formula & space group & functional & result \\
\hline
Sc$_{4}$NSe$_{3}$ & Cmmm, #65 & r2SCAN & average net Bader charge per Sc atom 1.62 e; average net Bader charge per N atom -2.09 e; average net Bader charge per Se atom -1.46 e \\
NbW$_{4}$Ir$_{5}$ & P4/mmm, #123 & r2SCAN & DOS(E$_{F}$) (with SOC) 0.50 per eV per atom; atomisation energy per atom including spin-orbit effects 7.21 eV atom⁻¹ \\